Calculated properties

When B5CN4 (Pmma) is calculated with r2SCAN, the formation energy per atom is -0.99 eV per atom.

We ran r2SCAN on the (010) surface of TaW2Mo (C2/m) and found that its surface energy γ is 3.26 J/m².

We ran r2SCAN on Co2AlC (P4/mmm) and found that its highest magnetic moment on any atom is 0.57 μB, its saturation magnetisation μ_0M_s is 0.00 T, its abs((N_↑ − N_↓)/(N_↑ + N_↓)) at EF is 0.00 % and its energy by which FM order is favored over the best competing order is -10 meV per magnetic atom.

We ran r2SCAN on the (0001) Zr19C16As4 surface (R-3m) and found that its surface energy γ is 0.15 J/m².

When the (131) surface of NbWB (Fmmm) is calculated with r2SCAN, the surface energy γ is 3.26 J/m².

When Nb2Mn2Co4Sb3As (C2) is calculated with r2SCAN, the D_calc is 8.10 g/cm³, the cohesive energy is 4.37 eV per atom and the total DOS at the Fermi energy is 0.366 per eV per atom.

We ran r2SCAN on Cd6AuScZrTi7O24 (R3) and found that its D_calc is 6.01 g/cm³ and its cohesive energy is 5.63 eV per atom.

When Ti2ReSi (Fm-3m) is calculated with r2SCAN, the magnetic moment per atom is 0.00 μ_B/atom.